Task: estimate the r2SCAN ΔSCF on r2SCAN+rVV10 geometries result for an F atom (bonded to Nb; accepting an H bond from O; one of 4 alike) of intact adsorbed NbF5 on α-cristobalite SiO2(101) surface with 4.9 single silanol groups per nm² (coverage 0.61 per nm²) (remark: its lab check passed, but had no case like this).
Answer: F 1s binding energy (referenced to the vacuum level of the adsorbate-free surface, calibrated to one measured line) 691.48 eV

Q: What does PBEsol ΔSCF on r2SCAN+rVV10 geometries give for an F atom (bonded to Ru of the surface; F-surface Ru 2.10 Å) of reacted ClF3 (split into ClF2 (on Ru) and F (on Ru)) on Ru(0001), with a full layer of H in fcc hollows (coverage 0.99 per nm²) (remark: its lab check passed, but had no case like this; other products may be lower)?
A: The EB(F 1s) (EF = 0, calibrated to one experimental line) is 682.71 eV.

Task: estimate the PBEsol ΔSCF on r2SCAN+rVV10 geometries result for an F atom (bonded to C, and to Al of the surface; one of 2 alike) of intact adsorbed hexafluoroacetylacetone (enol) on bare α-Al2O3 (0001) substrate (coverage 0.73 per nm²) (remark: its lab check passed, but had no case like this; at best metastable, as a reacted form is lower; a bond of the surface opens).
Answer: F 1s binding energy (referenced to the vacuum level of the adsorbate-free surface, calibrated to one measured line) 693.69 eV

Q: What does PBEsol ΔSCF on r2SCAN+rVV10 geometries give for a surface F atom (bonded to Hf; 0.5 Å below the adsorbate-free surface's top heavy atom) beside intact adsorbed EtSH on monoclinic HfO2 (-111) surface after fluorination (18.3 × 10¹⁴ F atoms/cm²) (coverage 0.76 per nm²) (remark: its lab check passed, but had no case like this; the surface is metastable, as it has a lower form; a bond of the surface opens)?
A: The F 1s binding energy (referenced to the vacuum level of the adsorbate-free surface, calibrated to one measured line) is 691.06 eV.

Task: estimate the r2SCAN ΔSCF on r2SCAN+rVV10 geometries result for an F atom (in F4Mo; bonded to Mo, and to Mo of the surface) of reacted MoF6 (split into F4Mo (on Mo and O) and 2 × F (on Mo)) on half-monolayer (2×1) phase of O in triply coordinated sites on Mo(110) (coverage 0.89 per nm²) (remark: its lab check passed, but had no case like this; other products may be lower).
Answer: EB(F 1s) (EF = 0, calibrated to one experimental line) 684.09 eV

Q: What does PBEsol ΔSCF on r2SCAN+rVV10 geometries give for an F atom (in F2N; bonded to N; one of 2 alike) of reacted NF3 (split into F2N (on Si) and F (on Si)) on hydrogen-terminated silicon (111) with one hydrogen atom on each outermost silicon atom (coverage 0.87 per nm²) (remark: other products may be lower; less sure, as electrons probably drifted into a level that the hole pulls down)?
A: The F 1s binding energy (referenced to the vacuum level of the adsorbate-free surface, calibrated to one measured line) is 690.51 eV.

Task: estimate the r2SCAN ΔSCF on r2SCAN+rVV10 geometries result for an F atom (bonded to Si of the surface; one of 2 alike) of reacted XeF2 (split into Xe (on Ni) and 2 × F (on Si)) on bare NiSi(010), in the setting Pnma, whose b is the shortest axis (coverage 0.89 per nm²) (remark: its lab check passed, but had no case like this; the thin slab distorts; the surface is metastable, as it has a lower form; other products may be lower).
Answer: EB(F 1s) (EF = 0, calibrated to one experimental line) 685.06 eV

Task: estimate the PBEsol ΔSCF on r2SCAN+rVV10 geometries result for an F atom (bonded to C; one of 2 alike) of gaseous difluorocarbene (CF2) (isolated molecule).
Answer: F 1s core-electron binding energy (CEBE) relative to vacuum after calibration to a single measured line 695.53 eV and F 1s XPS chemical shift referenced to the F atom bonded to H in the free HF molecule 1.22 eV

Q: What does HSE06 ΔSCF give for an added F atom (bonded to 1 Si at 1.61 Å; 0.2 Å into the amorphous SiO2 from the interface) at a regular Si-Si bond with added 2 F (charge 0; 1.1 Å into the Si from the interface) in a stack of SiO2 on Si(001) (model 2) (remark: atoms' shifts narrowly missed their lab check; one small model of the interface)?
A: The F 1s core-level binding energy referenced to the Si VBM, calibrated against one measured line is 685.38 eV.

Q: What does r2SCAN ΔSCF on r2SCAN+rVV10 geometries give for an F atom (in F4W; bonded to W, and to Al of the surface) of reacted WF6 (split into F4W (on Al and Ru) and 2 × F (on Al and Ru)) on clean RuAl(110) slab (coverage 1.00 per nm²) (remark: its lab check passed, but had no case like this; other products may be lower)?
A: The EB(F 1s) (EF = 0, calibrated to one experimental line) is 685.18 eV.

Task: estimate the PBEsol ΔSCF on r2SCAN+rVV10 geometries result for an F atom (in F3Si; bonded to Si; one of 3 alike) of reacted SiF4 (split into F3Si (on Co) and F (on Si)) on clean Si-Co-Si trilayer-terminated CoSi2(111) (coverage 0.91 per nm²) (remark: its lab check passed, but had no case like this; other products may be lower).
Answer: EB(F 1s) (EF = 0, calibrated to one experimental line) 685.12 eV

Q: What does HSE06 ΔSCF on r2SCAN+rVV10 geometries give for an F atom (in F5W; bonded to W; F-W 1.90 Å; one of 4 alike) of the adsorbed product of the step N-H* + WF6 → N-WF5* + HF on β-Si3N4(0001) slab terminated by 6.0 NH2 and 6.0 NH per square nanometer of surface (coverage 0.67 per nm²) (remark: its lab check passed, but had no case like this; the product may have lower forms)?
A: The F 1s binding energy (referenced to the vacuum level of the adsorbate-free surface, calibrated to one measured line) is 688.35 eV.